Simulation summary

Calculations on monoclinic CsKGe2Br6 (space group Pm) ([100] axis strained uniaxially by -2%) with DFT (r2SCAN) yield a lattice constant a of 6.075 Å, a lattice constant b of 7.551 Å, a lattice constant c of 8.237 Å, a density of 3.647 g/cm³, a mean distance to the nearest neighbour of 2.696 Å and a shortest distance from Ge to its first shell of neighbours of 2.477 Å. Calculations on Cu3Se2 (space group P-421m) (+6.75% shear strain between [001] and [110]) with DFT-PBEsol yield a mean distance to the nearest neighbour of 2.408 Å, a shortest distance from Se to its first shell of neighbours of 2.381 Å and a longest distance from Se to its first shell of neighbours of 2.537 Å.